{"compound": "reaction Si2H6* → 2 SiH3* on Ni/Si-terminated NiSi(111) precovered with 1.3 iPr-amd per nm²", "system": "1.54 nm² cell, iPr-amd: N,N'-diisopropylacetamidinate", "method": "r²SCAN+rVV10//rev-vdW-DF2", "remark": "the same calculation in rev-vdW-DF2 missed its lab check on clean surfaces' barriers; any barrier to entering the layer is left out", "ETS − E(gas-phase reactant) [eV]": -0.04}
{"compound": "reaction SiH3CH3* → CH3* + SiH3* on Si-terminated PtSi(011) (axes b < a < c) precovered with 5.1 F per nm²", "system": "slab area 1.58 × 10⁻¹⁴ cm² per cell", "method": "optB88-vdW//rev-vdW-DF2", "remark": "the same calculation in rev-vdW-DF2 missed its lab check on clean surfaces' barriers", "ETS − E(gas-phase reactant) [eV]": 1.66}
{"compound": "elementary step Si3H8* → SiH3SiH2SiH2* + H* on the Si termination of tetragonal WSi2(112) at 14.5 nm⁻² F precoverage", "system": "slab area 1.24 × 10⁻¹⁴ cm² per cell", "method": "rev-vdW-DF2", "remark": "this method missed its lab check on clean surfaces' barriers; the layer has a lower arrangement that the search missed; the surface itself rearranges; counts from the reactant's rearranged layer; the top may be too high, as its layer is in a higher form than the reactant's; may include a further rebuilding of the surface", "ETS − E(gas-phase reactant) [eV]": 1.27}
{"compound": "the reaction Rh(hfac)(CO)2* → Rh(CO)2* + hfac* on Rh(111) precovered with 4.5 C2H5 per nm²", "system": "1.57 nm² cell, hfac: hexafluoroacetylacetonate", "method": "RPBE//rev-vdW-DF2", "ETS − E(gas-phase reactant) [eV]": 4.03, "transition-state energy relative to that on the clean surface, both referenced to the gas phase [eV]": 3.55}
{"compound": "SiH4* → SiH3* + H* on the Si-terminated CoSi2(111) surface with 6.3 CH2CHCH2/nm² preadsorbed", "system": "slab area 1.12 × 10⁻¹⁴ cm² per cell", "method": "optB88-vdW//rev-vdW-DF2", "remark": "the same calculation in rev-vdW-DF2 missed its lab check on clean surfaces' barriers; the barrier may be too high, as the path starts above the reactants' lowest state; the surface itself rearranges; the layer rearranges into a higher form than its reference, and a lower one may exist; the search may have missed a lower arrangement of the layer; the barrier may be too low, as DFT didn't follow the whole path", "ETS − E(gas-phase reactant) [eV]": 1.95}
{"compound": "decomposition of surface-bound BH3 to surface-bound BH2 and H on Mo(110) with 2.7 coadsorbed N(CH3)2 per nm²", "system": "slab area 1.12 × 10⁻¹⁴ cm² per cell", "method": "r²SCAN+rVV10//rev-vdW-DF2", "remark": "the same calculation in rev-vdW-DF2 missed its lab check on clean surfaces' barriers; any barrier to entering the layer is left out", "ETS − E(gas-phase reactant) [eV]": -2.98}
{"compound": "reaction AlCl3* → AlCl2* + Cl* on Al-terminated θ-CuAl2(001) precovered with 2.2 acac per nm²", "system": "1.83 nm² cell, acac: acetylacetonate", "method": "RPBE//rev-vdW-DF2", "remark": "the saddle has no imaginary mode on a rigid slab; the surface itself rearranges; counts from the reactant's rearranged layer; the top may be too high, as its layer is in a higher form than the reactant's", "ETS − E(gas-phase reactant) [eV]": 0.04}
{"compound": "reaction Ru(C6H6)(chd)* → Ru(cyclo[CCHCHCHCHCH])(chd)* + H* on Al-terminated RuAl(100) precovered with 22.3 Ru per nm²", "system": "1.61 nm² cell, chd: 1,3-cyclohexadiene", "method": "RPBE//rev-vdW-DF2", "remark": "the barrier may be far too high, as the path may not begin at the reactant's lowest pose; the program warned about an electronic state; the search may have missed a lower arrangement of the layer; a lower path, on which other bonds change too, may exist; the barrier may be too low, as DFT didn't follow the whole path", "ETS − E(gas-phase reactant) [eV]": -2.51}
{"compound": "elementary step SiCl4* → SiCl3* + Cl* on CoSi(100) (Co/Si termination) precovered with 1.9 cyclopentadienyl (Cp) per nm²", "system": "slab area 1.56 × 10⁻¹⁴ cm² per cell", "method": "optB88-vdW//rev-vdW-DF2", "remark": "the same calculation in rev-vdW-DF2 missed its lab check on clean surfaces' barriers; any barrier to entering the layer is left out; DFT didn't follow the whole path", "ETS − E(gas-phase reactant) [eV]": -0.44}
{"compound": "loss of one H atom from adsorbed SiH4 to the Ir(211) surface, leaving SiH3* and H*, at a fluorine precoverage of 14.6 atoms per nm²", "system": "slab area 1.09 × 10⁻¹⁴ cm² per cell", "method": "RPBE//rev-vdW-DF2", "remark": "the layer has a lower arrangement that the search missed; counts from the reactant's rearranged layer; the top may be too high, as its layer is in a higher form than the reactant's; the barrier may be too low, as DFT didn't follow the whole path; any barrier to entering the layer is left out", "ETS − E(gas-phase reactant) [eV]": 1.78}
{"compound": "MoI4* → MoI3* + I* on the Si-terminated Mo3Si(110) surface with 7.4 CH3/nm² preadsorbed", "system": "slab area 1.35 × 10⁻¹⁴ cm² per cell", "method": "rev-vdW-DF2", "remark": "this method missed its lab check on clean surfaces' barriers; the layer has a lower arrangement that the search missed; the layer rearranges into a higher form than its reference, and a lower one may exist; any barrier to entering the layer is left out; only an estimate, as no saddle converged", "ETS − E(gas-phase reactant) [eV]": 0.09}
{"compound": "decomposition of adsorbed Rh(CH2CHCH2)(CO)2 to adsorbed Rh(CO)2 and CH2CHCH2 over Al/Rh-terminated RhAl(110) with 15.8 preadsorbed rhodium atoms per square nanometer", "system": "slab area 1.01 × 10⁻¹⁴ cm² per cell", "method": "optB88-vdW//rev-vdW-DF2", "remark": "the same calculation in rev-vdW-DF2 missed its lab check on clean surfaces' barriers; the saddle is mainly another motion than the bond's breaking", "ETS − E(gas-phase reactant) [eV]": -2.33}
{"compound": "bond scission CH3CH(CH3)OH(a) → CH3CH(CH2)OH(a) + H(a) on Ru(0001) with an ethylbenzene adlayer of 1.3 molecules/nm²", "system": "1.59 nm² cell, PhEt: ethylbenzene", "method": "r²SCAN+rVV10//rev-vdW-DF2", "remark": "the same calculation in rev-vdW-DF2 missed its lab check on clean surfaces' barriers; any barrier to entering the layer is left out", "ETS − E(gas-phase reactant) [eV]": -0.24}
{"compound": "reaction Ni(CO)4* → Ni(CO)3* + CO* on Ni-terminated δ-Ni2Si(100) (axes b < a < c) precovered with 22.9 Ni per nm²", "system": "slab area 1.05 × 10⁻¹⁴ cm² per cell", "method": "rev-vdW-DF2", "remark": "this method missed its lab check on clean surfaces' barriers", "ETS − E(gas-phase reactant) [eV]": -2.95}
{"compound": "reaction Sc(MeCp)3* → Sc(cyclo[C(CH2)CHCHCHCH])(MeCp)2* + H* on Al/Sc-terminated Al3Sc(111) precovered with 2.0 (MeCp) per nm²", "system": "slab area 2.03 × 10⁻¹⁴ cm² per cell", "method": "optB88-vdW//rev-vdW-DF2", "remark": "the same calculation in rev-vdW-DF2 missed its lab check on clean surfaces' barriers; the surface itself rearranges; any barrier to entering the layer is left out", "ETS − E(gas-phase reactant) [eV]": -0.33}
{"compound": "the reaction RuF5* → RuF4* + F* on Ru/Si-terminated CsCl-type RuSi(110) precovered with 7.2 CH3 per nm²", "system": "0.97 nm² cell", "method": "r²SCAN+rVV10//rev-vdW-DF2", "remark": "the same calculation in rev-vdW-DF2 missed its lab check on clean surfaces' barriers; the saddle has no imaginary mode on a rigid slab; the surface itself rearranges; the layer rearranges into a higher form than its reference, and a lower one may exist; the saddle is mainly another motion than the bond's breaking", "ETS − E(gas-phase reactant) [eV]": -2.93, "transition-state energy relative to that on the clean surface, both referenced to the gas phase [eV]": 0.83}